Simulation summary

We ran HSE06 on VRh3 in Pm-3m and found that its calculated band gap is 0.00 eV.
When In<sub>4</sub>S<sub>2</sub>Se<sub>3</sub>Te in Pm (P = 1.5 GPa) is calculated with PET-MAD-S 1.6+D3(BJ) (machine-learned potential), the V/N is 25.1 Å³/atom.
When Co<sub>3</sub>GeTe<sub>4</sub> in I-42m (spin polarization neglected) is calculated with optPBE-vdW (remark: doubtful: it includes the strain energy of another functional's geometry), the E − E(FM start) is -24.47 meV per Co atom.
We ran PBEsol on HfTaV2O6 in R3 (at 15 GPa) and found that its calculated band gap is 0.00 eV.